DFT results

bixbyite indium sesquioxide, pair made of N substituting for O and Ga substituting for In, charge +3, spin 1, on the In site with 6 O at a mean 2.19 Å, about C1 symmetry, nucleus: N with 1 O at 1.25 Å and 1 Ga at 2.06 Å, part of the defect and with the most spin; HSE06 (remark: the ground state is unsure); ¹⁴N Fermi contact hyperfine constant: 19.0 MHz; axial part b of the ¹⁴N hyperfine interaction (A∥ = a_iso + 2b): -16.3 MHz; ¹⁴N NQCC: 1.80 MHz; asymmetry parameter of the electric-field-gradient (EFG) tensor: 0.51; net spin within the atom's Voronoi cell: 1.161 electrons; s-orbital spin population in the atom's PAW sphere: 0.027 electrons
initially bare Mo(110), then modified (added S: 14.3 per nm²), recoil ejection of S from the surface, kick along the outward normal to the S atom, which has 1 S-Mo bond to the surface and is outermost, 0.84 nm² cell at 0 K, one trajectory after a recoil of 6.231 eV; r2SCAN molecular dynamics; ΔE_pot at 8.89 fs: 1.07 eV; ΔE_pot at 19.31 fs: 2.39 eV; ΔE_pot at 31.59 fs: 3.29 eV; ΔE_pot at 45.98 fs: 3.95 eV; ΔE_pot at 65.74 fs: 4.53 eV; ΔE_pot at 92.46 fs: 4.98 eV
GaP (space group F-43m) doped with 7.7×10²⁰ cm⁻³ C occupying 3.12% of the P sublattice, without spin-orbit coupling, periodic arrangement of neutral dopant atoms, undoped bulk r2SCAN cell dimensions; LAK on r2SCAN geometries (remark: not checked against measurements); conduction band energy at the L point with respect to the CBM in the pristine host: 0.230 eV; Δ(E_L − E_c) of the L conduction valley on doping: -0.048 eV; E_c(Γ) − E_CBM in the undoped host: 0.665 eV; conduction valley shift (E_Γ − E_c)_doped − (E_Γ − E_c)_undoped: -0.077 eV
amorphous In-Ga-Zn oxide (In:Ga:Zn = 3:2:1), O atom (neighbours Ga at 1.79 Å (which has 4 O), Zn at 1.99 Å (5 O), In at 2.17 Å (6 O); 3.92 Å from the defect) at an O vacancy (charge 0; the missing O was bonded to 2 In, 1 Ga and 1 Zn; nearest metals In at 1.7 Å, Ga at 1.8 Å, Zn at 2.2 Å, In at 2.4 Å and In at 3.4 Å); HSE06 on r2SCAN geometries (remark: such values missed their lab check; a learned potential made the glass; the sign means little, as η is near 1); C_Q(¹⁷O): 4.29 MHz; EFG tensor asymmetry: 0.89
PtS2 monolayer on a polar single-layer CuGaP2Se6 substrate, cells: √3×√3 on 1×1, rotation: 30°, strained to fit: polar layer, its dipole: toward PtS2, its contact side: with Cu; rev-vdW-DF2 (remark: not checked against measurements; the polarity is only the starting one, as the polar layer doesn't keep both); valence band offset (PtS2 VBM minus polar-layer VBM): -0.919 eV; PtS2 VB edge position relative to E_vac below the polar layer: -5.973 eV; conduction band offset of PtS2 relative to the polar layer: 0.064 eV; vacuum-aligned CBM of PtS2 (vacuum reference below the polar layer): -4.337 eV
interstitial H in amorphous In-Ga-Sn oxide (In:Ga:Sn = 1:1:1); HSE06 (remark: a learned potential made the glass; not checked against measurements; in r2SCAN it would probably ionise first at some sites); standard deviation among sites of the lowest barrier to a single H jump between cations, q = -1: 0.26 eV
NH3 on Al-terminated Ni2Al3(10-11); r2SCAN+rVV10//rev-vdW-DF2 (remark: the same calculation in rev-vdW-DF2 missed its lab check); adsorption energy, with more negative values meaning stronger binding: -1.23 eV
aminated (001) monoclinic HfO2 covered by 3.8 bridging NH2 and 3.8 bridging OH per square nanometre, etch step *Hf + *OH + HF(g) → *Hf-F + H2O(g) (HF turning OH into H2O), in-plane supercell area: 1.06 nm2; RPBE//r2SCAN+rVV10 (remark: not checked against measurements; other bonds change too; the path doesn't form the gaseous product; the surface is metastable, as it has a lower form); activation energy of the reverse reaction, measured from the adsorbed products: 0.26 eV
polar orthorhombic (Pca21) HfO2 with Ca on 6.25% of the cation sites and Ta on 12.5% of the cation sites, stress-free, one quasi-random Hf26Ta4Ca2O64 cell; r2SCAN (remark: not checked against measurements; the atoms moved further after the cell was relaxed, which leaves some stress); a-axis length: 5.252 Å; cell length b: 5.026 Å; unit-cell dimension along the c axis: 5.076 Å
the product complex of the gas-phase protolysis Rh(CH3O)2F4 + CH3OH → Rh(CH3O)3F3 + HF, quartet; PW6B95-D3(BJ)//ωB97X-D3(BJ) (remark: not checked against measurements); enthalpy change from the free reactants at 298 K: -100.2 kJ/mol
nitrogen vacancy (V_N) in the vicinity of the Si3N4/GaN(1-100) interface, depth 1.6 Å in GaN from interface 2, 4 Ga nearest neighbours; HSE06 (remark: one site in one model; one charge is only metastable; this method missed its lab check); vertical charge transition level above the GaN VBM (charge -2 → -1): 3.46 eV; E_relax after vertical transition (-2 → -1): 0.66 eV; ΔQ = (Σ m_i ΔR_i²)^½ between charge states -1 and -2: 2.4 amu^½ Å
reconstructed amorphous SiO2 with OH, plus 2.8 HF per nm², recoil ejection of SiF2 from the surface, 1.45 nm² cell, 0 K, one simulation of a 20.83 eV kick along the outward normal to the whole SiF2 unit, which is anchored by 2 Si-O bonds and whose Si sits 3.09 Å below the top atom; r2SCAN molecular dynamics (remark: a learned potential made the glass); ΔE_pot at 6.9 fs: 1.71 eV; ΔE_pot at 13.7 fs: 4.32 eV; ΔE_pot at 22.53 fs: 6.78 eV; ΔE_pot at 32.47 fs: 8.50 eV; ΔE_pot at 45.17 fs: 9.85 eV; ΔE_pot at 63.17 fs: 11.34 eV
ScF3(100) at its fivefold site, ligand transfer F* + SiCl2(CH3)2 → Cl* + SiFCl(CH3)2, which hands Cl to a top Sc atom (originally bonded to 5 F), 1.62 nm² cell; HSE06-D3(BJ)//r2SCAN+rVV10 (remark: r2SCAN+rVV10 missed its lab check on barriers; a more strongly bound state lies off this path); highest overall barrier between any state and a later state, with the desorption step counted: 0.77 eV
(111) surface of germanium with every outermost atom terminated by a single hydrogen atom, etch step (*Ge)SiI3 + H2O(g) → *GeH + SiI3(OH)(g) (H2O breaking the last Si-Ge back bond), lateral cell size: 1.25 nm²; HSE06-D3(BJ)//r2SCAN+rVV10 (remark: r2SCAN+rVV10 missed its lab check on barriers); activation barrier relative to the adsorbed reactants: 1.88 eV; transition-state energy relative to the separated reactants: 1.66 eV; activation energy of the reverse reaction starting from the adsorbed products: 2.01 eV; maximum energy increase from any state to any later state along the reaction path, counting desorption: 1.88 eV
clean β-Ga2O3(010) slab, O atom (bonded to H and C, and to Ga of the surface; donating an H bond to O) of intact adsorbed iPrOH, at a coverage of 0.73/nm²; PBEsol ΔSCF on r2SCAN+rVV10 geometries (remark: not checked against measurements; the surface is metastable, as it has a lower form); O 1s core-level shift (CLS) vs. O bonded to H and C in gas-phase iPrOH: 0.08 eV
third saddle point along the reaction coordinate for Si–Ge cleavage by OH⁻ in water (SiGe modeled as a SiH(GeH3)(SiH3)-GeH3 cluster), 3 further explicit waters, etchant at 1 mol/L, associative path; at this point: H transfer; B3LYP-D4/C-PCM; interatomic distance r(Si-Ge) for the bond to the departing group: 4.074 Å; modulus of the imaginary frequency ω_i: 1353 cm-1